r²SCAN gives SnPd₇P₂Te₂ (I4/mmm) a number of electrons in occupied 4d states per Pd atom of 9.2, an occupied Pd 4d band centre relative to EF of -3.67 eV, a number of electrons in occupied 5s states per Sn atom of 1.4, an occupied Sn 5s band centre relative to EF of -7.98 eV, a number of electrons in occupied 5p states per Sn atom of 2.6 and an occupied Sn 5p band centre relative to EF of -4.36 eV.